{"compound": "beta-Ga2O3 (C2/m) containing 1.6×10²¹ rhenium atoms per cubic centimeter in place of 4.17% of its gallium atoms", "system": "periodic array of neutral dopants, site beside 6 O, at the undoped r2SCAN lattice, site symmetry m, no spin-orbit coupling", "method": "HSE06 on r2SCAN geometries", "remark": "not checked against measurements", "calculated Ē(lowest majority-spin Re d gap level) − E_VBM [eV]": 2.89, "calculated bottom of the lowest majority-spin Re d level in the gap (above the valence band edge) [eV]": 2.79, "calculated top of the lowest Re d in-gap level, majority spin, above the VBM [eV]": 2.98, "percentage occupation of the lowest majority-spin Re d-derived level in the band gap [%]": 100, "share on Re of the lowest majority-spin Re d level in the gap [%]": 76}